First-principles data

r2SCAN+rVV10 gives a top In atom (originally bonded to 5 O) carrying 3 Cl and 1 PMe3 (the surface has 3 H on its O atoms) on adsorbate-free In₂O₃(111) (bixbyite) (1.78 nm² slab cell) (remark: a state may be metastable) a Bader charge of the In atom of 1.59 e, a net Bader charge of all ligands of -1.55 e, a Δz(In), outward positive of 2.61 Å, a shortest bond length between the In atom and the surface of 2.13 Å and a number of unbroken bonds between the In atom and the surface of 1.